DFT results

r2SCAN+SOC run on tetragonal Al8Cr4Th (space group No. 139) finished: magnetic anisotropy energy density = 1.07 MJ/m³, E_MCA = 0.36 meV per magnetic atom
r2SCAN+SOC run on NaMn(CN)3 (space group R-3) finished: magnetic anisotropy energy density = 0.0087 MJ/m³, E_MCA = 0.0063 meV per magnetic atom
r2SCAN+SOC run on orthorhombic RhCoMg4La2 (space group No. 38) finished: magnetic anisotropy energy density = 0.11 MJ/m³, E_MCA = 0.13 meV per magnetic atom
r2SCAN+SOC run on L10 CuNi finished: magnetic anisotropy energy density = -0.37 MJ/m³, E_MCA = -0.051 meV per magnetic atom